DFT results

monoclinic Al₂Se₃ (Cc, No. 9), aluminum-site vacancy, crystallographic site 4a located at 0.16, 0.4, 0.49; r2SCAN with HSE06 band edges (remark: further charges may be stable); unpaired electrons (charge +2) 1; unpaired electrons (charge +1) 0.00; unpaired electrons (charge -1) 0.00; unpaired electrons (charge -3) 0.00
triclinic CuAsO₂ (P-1, No. 2); hybrid DFT (HSE06); calculated layer band gap 3.24 eV